Computed values

formula & space group & case & functional & remark & only stable charge [e] \\
\hline
molybdenite (MoS₂) & P6₃/mmc, #194 & Pd at an interstitial site (Pdᵢ) & DD-RSH-CAM & a lower state may be missing; a further charge may be stable; this method missed its lab check & 0.00 \\
3C-SiC & - & Zr substitutional on Si (Zr_Si) & DD-RSH-CAM & - & 0.00 \\